Calculated properties

| Formula | System | Method | Remark | Result |
|---|---|---|---|---|
| aqueous-phase Si–O bond scission by H3PO4 + H3O⁺ in the SiO2 model cluster Si(OSiH3)3-OH | associative reaction path, 1 M etchant as a preformed complex, 3 added explicit waters | LC-ωPBE-D3(BJ)/SMD//B3LYP-D4 | this method missed its lab check | Gibbs energy of the reactant complex relative to the separated reactants (25 °C) 29.2 kJ/mol; Gibbs energy of the first transition state relative to the separated reactants (Si-O forms and H transfer, 25 °C) 62.4 kJ/mol; Gibbs energy of the intermediate relative to the separated reactants (adduct, 25 °C) 61.2 kJ/mol; Gibbs energy of the product complex relative to the separated reactants (25 °C) 13.4 kJ/mol |
| hydrolysis of the Si–Cl bond in Si(SiH3)3–Cl (a cluster model of halogen-etched silicon) in aqueous solution | in neat water with 2 additional explicit waters, associative route | r2SCAN-D4/SMD//B3LYP-D4 | this method missed its lab check | Gibbs energy of the reactant complex relative to the separated reactants (25 °C) 25.1 kJ/mol; Gibbs energy of the intermediate relative to the separated reactants (adduct, 25 °C) 19.2 kJ/mol; Gibbs energy of the second transition state relative to the separated reactants (Si-Cl breaks and H transfer, 25 °C) 27.2 kJ/mol; Gibbs energy of the product complex relative to the separated reactants (25 °C) 10.1 kJ/mol |
| SiGe etching by aqueous HF2⁻ plus NH4⁺ (cluster GeH(SiH3)(OH)-SiH3, Ge-Si bond broken) | extra explicit H2O: 3, etchant: 1 mol/L, preassociated, pathway: direct, no adduct | r2SCAN-D4/SMD//B3LYP-D4 | this method missed its lab check | Gibbs energy of the reactant complex relative to the separated reactants (25 °C) 20.9 kJ/mol; Gibbs energy of the transition state relative to the separated reactants (Ge-F forms, Ge-Si breaks and 2 H transfers, 25 °C) 133.4 kJ/mol; Gibbs energy of the product complex relative to the separated reactants (25 °C) -8.4 kJ/mol |
| aqueous-phase reaction in which H2SO5 oxidizes the Ge-H bond of a Ge(SiH3)3-H cluster used to model SiGe | 3 additional explicit water molecules, 1 M preassociated etchant, single-step oxidation | r2SCAN-D4/SMD//B3LYP-D4 | this method missed its lab check | Gibbs energy of the reactant complex relative to the separated reactants (25 °C) 39.3 kJ/mol; Gibbs energy of the transition state relative to the separated reactants (Ge-O forms, H-O forms, Ge-H breaks, O-O breaks and 2 H transfers, 25 °C) 63.0 kJ/mol; Gibbs energy of the product complex relative to the separated reactants (25 °C) -349.3 kJ/mol |
| aqueous Si-O scission with H2PO4⁻ as the etching species (Si(OSiH3)(OH)F-OSiH3 cluster for SiO2) | 1 M etchant, 3 more waters treated explicitly, associative channel | PBE0-D3(BJ)/SMD//B3LYP-D4 | this method missed its lab check | Gibbs energy of the reactant complex relative to the separated reactants (25 °C) -2.1 kJ/mol; Gibbs energy of the first transition state relative to the separated reactants (Si-O forms, 25 °C) 22.6 kJ/mol; Gibbs energy of the intermediate relative to the separated reactants (adduct, 25 °C) 15.2 kJ/mol; Gibbs energy of the second transition state relative to the separated reactants (Si-O breaks and H transfer, 25 °C) 35.1 kJ/mol; Gibbs energy of the product complex relative to the separated reactants (25 °C) 12.4 kJ/mol |
| aqueous Ga-O scission with HF2⁻ as the etching species (GaF2(H2O)-OGa(OH)2(H2O) cluster for Ga2O3) | 3 additional explicit waters, etchant concentration 1 mol/L, via initial coordination of the entering group to the metal | ωB97M-V/SMD//B3LYP-D4 | this method missed its lab check; includes the metal's uptake of water; the metal may hold too few waters; forms with a further bridge, which can be much lower, were left out | Gibbs energy of the reactant complex relative to the separated reactants (25 °C) -29.8 kJ/mol; Gibbs energy of the first intermediate relative to the separated reactants (with the bond whole and a new group other than water on the metal, 25 °C) -50.3 kJ/mol |
| aqueous cleavage of the Si-Si bond of SiH-Si at a corner of a ten-atom cage cut from silicon and capped with H, as on a (111) face (a cluster model of silicon) by water (helped by H3PO4) | 1 M etchant, 3 more waters treated explicitly, associative channel | LC-ωPBE-D3(BJ)/SMD//B3LYP-D4 | this method missed its lab check | Gibbs energy of the reactant complex relative to the separated reactants (25 °C) 24.3 kJ/mol; Gibbs energy of the first transition state relative to the separated reactants (Si-O forms and H transfer, 25 °C) 173.2 kJ/mol; Gibbs energy of the first intermediate relative to the separated reactants (adduct, 25 °C) 155.3 kJ/mol; Gibbs energy of the second intermediate relative to the separated reactants (with the bond broken and a new group on the center, 25 °C) 151.5 kJ/mol; Gibbs energy of the product complex relative to the separated reactants (25 °C) -0.1 kJ/mol |
| aqueous cleavage of the Si-O bond of SiF3-OAl(OH)3⁻ (a cluster model of a silicate of Al) by acid hydrolysis with H3O⁺ | 1 M etchant, 3 more waters treated explicitly, associative channel | r2SCAN-D4/SMD//B3LYP-D4 | this method missed its lab check; includes the metal's uptake of water; the metal may hold too few waters; forms with a further bridge, which can be much lower, were left out | Gibbs energy of the reactant complex relative to the separated reactants (25 °C) -23.3 kJ/mol; Gibbs energy of the first transition state relative to the separated reactants (Si-O forms and H transfer, 25 °C) 9.2 kJ/mol; Gibbs energy of the first intermediate relative to the separated reactants (adduct, 25 °C) -12.6 kJ/mol; Gibbs energy of the second transition state relative to the separated reactants (H transfer, 25 °C) 5.1 kJ/mol; Gibbs energy of the second intermediate relative to the separated reactants (adduct, 25 °C) -5.0 kJ/mol; Gibbs energy of the third transition state relative to the separated reactants (Si-O breaks, 25 °C) 19.3 kJ/mol |
| aqueous-phase hydrolysis of the B–N linkage in the cluster B(NH2)2-NHB(NH2)2 modelling boron nitride | in neat water with 3 additional explicit waters, associative route | LC-ωPBE-D3(BJ)/SMD//B3LYP-D4 | this method missed its lab check | Gibbs energy of the reactant complex relative to the separated reactants (25 °C) 15.9 kJ/mol; Gibbs energy of the first transition state relative to the separated reactants (B-O forms, 25 °C) 95.9 kJ/mol; Gibbs energy of the first intermediate relative to the separated reactants (adduct, 25 °C) 12.3 kJ/mol; Gibbs energy of the second intermediate relative to the separated reactants (adduct, 25 °C) 39.0 kJ/mol; Gibbs energy of the third intermediate relative to the separated reactants (adduct, 25 °C) 30.9 kJ/mol; Gibbs energy of the fourth transition state relative to the separated reactants (B-N breaks, 25 °C) 36.7 kJ/mol |
| the aqueous cleavage of the Si-Si bond of SiF3-SiH3 (a cluster model of silicon) by NH2O⁻ | 3 further explicit waters, etchant at 1 mol/L, associative path | ωB97M-V/C-PCM//B3LYP-D4 | this method missed its lab check | Gibbs energy of the reactant complex relative to the separated reactants (25 °C) 39.6 kJ/mol; Gibbs energy of the first intermediate relative to the separated reactants (adduct, 25 °C) -36.9 kJ/mol; Gibbs energy of the second transition state relative to the separated reactants (Si-O forms and H transfer, 25 °C) -20.0 kJ/mol; Gibbs energy of the second intermediate relative to the separated reactants (adduct, 25 °C) -69.0 kJ/mol; Gibbs energy of the third transition state relative to the separated reactants (Si-N breaks, 25 °C) -54.6 kJ/mol; Gibbs energy of the third intermediate relative to the separated reactants (adduct, 25 °C) -90.2 kJ/mol |
| aqueous-phase acid hydrolysis by H3O⁺ of the Si–O linkage in titanium silicate modeled as the cluster Si(OH)3-OTi(OH)3 | 1 M etchant, 3 more waters treated explicitly, associative channel | PBE0-D3(BJ)/SMD//B3LYP-D4 | this method missed its lab check; includes the metal's uptake of water; the metal may hold too few waters; forms with a further bridge, which can be much lower, were left out | Gibbs energy of the reactant complex relative to the separated reactants (25 °C) 6.2 kJ/mol; Gibbs energy of the first transition state relative to the separated reactants (Si-O forms and H transfer, 25 °C) 52.9 kJ/mol; Gibbs energy of the intermediate relative to the separated reactants (adduct, 25 °C) 50.1 kJ/mol; Gibbs energy of the second transition state relative to the separated reactants (Si-O breaks, 25 °C) 59.7 kJ/mol; Gibbs energy of the product complex relative to the separated reactants (25 °C) 25.9 kJ/mol |
| the aqueous cleavage of the In-O bond of In(OH)2(H2O)-OSn(OH)3 (a cluster model of an oxide of In, Ga, Zn or Sn, such as IGZO or ITO) by HF | 3 further explicit waters, etchant at 1 mol/L, a path on which the metal first binds the new group | ωB97M-V/SMD//B3LYP-D4 | this method missed its lab check; includes the metal's uptake of water; the metal may hold too few waters; forms with a further bridge, which can be much lower, were left out | Gibbs energy of the reactant complex relative to the separated reactants (25 °C) -98.0 kJ/mol; Gibbs energy of the first transition state relative to the separated reactants (In-F forms and 2 H transfers, 25 °C) -74.0 kJ/mol; Gibbs energy of the intermediate relative to the separated reactants (with the bond whole and a new group other than water on the metal, 25 °C) -124.8 kJ/mol; Gibbs energy of the second transition state relative to the separated reactants (In-O breaks, 25 °C) -77.6 kJ/mol |